1. MgGa₆Sn₂ (space group No. 12): DFT (r2SCAN) EFG tensor eigenvalue Vzz for Mg 0.59 ×10²¹ V/m², η of the EFG at Mg 0.91, unsigned quadrupole coupling constant (QCC) of Mg 2.84 MHz, frequency of the uppermost Mg NQR line 0.761 MHz, EFG tensor eigenvalue Vzz for Sn -5.36 ×10²¹ V/m², η of the EFG at Sn 0.69
2. Sc₂ZrAg (space group No. 44): DFT (r2SCAN) EFG tensor eigenvalue Vzz for Zr 11.4 ×10²¹ V/m², η of the EFG at Zr 0.01, unsigned quadrupole coupling constant (QCC) of Zr 48.6 MHz, frequency of the uppermost Zr NQR line 14.6 MHz, EFG tensor eigenvalue Vzz for Ag 4.04 ×10²¹ V/m², η of the EFG at Ag 0.19
3. PSeS3 (space group P21/c): r2SCAN+rVV10 EFG tensor eigenvalue Vzz for P -3.68 ×10²¹ V/m², η of the EFG at P 0.38, EFG tensor eigenvalue Vzz for Se -71.3 ×10²¹ V/m², η of the EFG at Se 0.33
4. AgAu₃ (space group No. 139): DFT (r2SCAN) EFG tensor eigenvalue Vzz for Ag -0.36 ×10²¹ V/m², η of the EFG at Ag 0.00
5. Y₈RuPd₂ (space group No. 12): DFT (r2SCAN) EFG tensor eigenvalue Vzz for Ru -4.78 ×10²¹ V/m², η of the EFG at Ru 0.28, unsigned quadrupole coupling constant (QCC) of Ru 53.1 MHz, frequency of the uppermost Ru NQR line 15.7 MHz, EFG tensor eigenvalue Vzz for Pd -8.40 ×10²¹ V/m², η of the EFG at Pd 0.32
6. FrBaTaS₄ (space group No. 11): r2SCAN+rVV10 EFG tensor eigenvalue Vzz for Fr 9.52 ×10²¹ V/m², η of the EFG at Fr 0.05, EFG tensor eigenvalue Vzz for Ba -7.92 ×10²¹ V/m², η of the EFG at Ba 0.73, unsigned quadrupole coupling constant (QCC) of Ba 45.2 MHz, frequency of the uppermost Ba NQR line 24.5 MHz
7. BaZn3 (space group Pmmn): DFT (r2SCAN) EFG tensor eigenvalue Vzz for Ba -8.01 ×10²¹ V/m², η of the EFG at Ba 0.65, unsigned quadrupole coupling constant (QCC) of Ba 45.7 MHz, frequency of the uppermost Ba NQR line 24.4 MHz
8. ferric oxide (space group No. 206): r2SCAN+U EFG tensor eigenvalue Vzz for O -2.90 ×10²¹ V/m², η of the EFG at O 0.36, unsigned quadrupole coupling constant (QCC) of O 1.80 MHz, frequency of the uppermost O NQR line 0.527 MHz
9. CeRhAl₄Si₂ (space group No. 123): DFT (r2SCAN) EFG tensor eigenvalue Vzz for Si 0.24 ×10²¹ V/m², η of the EFG at Si 0.88
10. zirconium diphosphide (space group No. 140): DFT (r2SCAN) EFG tensor eigenvalue Vzz for Zr -2.23 ×10²¹ V/m², η of the EFG at Zr 0.00, unsigned quadrupole coupling constant (QCC) of Zr 9.49 MHz, frequency of the uppermost Zr NQR line 2.85 MHz, EFG tensor eigenvalue Vzz for P 5.83 ×10²¹ V/m², η of the EFG at P 0.50
11. MnFe₂Se₄ (space group No. 12): DFT (r2SCAN) EFG tensor eigenvalue Vzz for Mn 3.56 ×10²¹ V/m², η of the EFG at Mn 0.42, unsigned quadrupole coupling constant (QCC) of Mn 28.4 MHz, frequency of the uppermost Mn NQR line 8.26 MHz, EFG tensor eigenvalue Vzz for Fe -1.69 ×10²¹ V/m², η of the EFG at Fe 0.56
12. Zr₃RhC (space group No. 63): DFT (r2SCAN) EFG tensor eigenvalue Vzz for Rh 7.94 ×10²¹ V/m², η of the EFG at Rh 0.34, EFG tensor eigenvalue Vzz for C 0.33 ×10²¹ V/m², η of the EFG at C 0.47
13. SnNb(PO₄)₃ (space group No. 161): DFT (r2SCAN) EFG tensor eigenvalue Vzz for P -1.99 ×10²¹ V/m², η of the EFG at P 0.35
14. BaZnOTe (space group No. 186): r2SCAN+rVV10 EFG tensor eigenvalue Vzz for Te -15.5 ×10²¹ V/m², η of the EFG at Te 0.00
15. Cs2ZnZrS4 (space group Fddd): r2SCAN+rVV10 EFG tensor eigenvalue Vzz for S 6.53 ×10²¹ V/m², η of the EFG at S 0.22, unsigned quadrupole coupling constant (QCC) of S 11.0 MHz, frequency of the uppermost S NQR line 5.53 MHz
16. Hf₃NbV₈ (space group No. 160): DFT (r2SCAN) EFG tensor eigenvalue Vzz for Nb -0.85 ×10²¹ V/m², η of the EFG at Nb 0.00, unsigned quadrupole coupling constant (QCC) of Nb 6.54 MHz, frequency of the uppermost Nb NQR line 1.09 MHz